DFT results

Crystal & Symmetry & System & Functional & Calculated band gap [eV] & experiment \\
\hline
BaCaAuSb & F-43m & - & mTASK & 1.34 & - \\
F₅Se₂Si & C2/m & +0.75% shear, axes [100] and [010] & r2SCAN+SOC & 0.00 & - \\
HSY & P6₃/mmc & - & r2SCAN & 2.53 & - \\
CaF2 & Fm-3m & +3% biaxial strain in the (110) plane, other dimensions held & N12 & 7.57 & unstrained CaF2 (Fm-3m): band gap 12.0 eV (approximate value) \\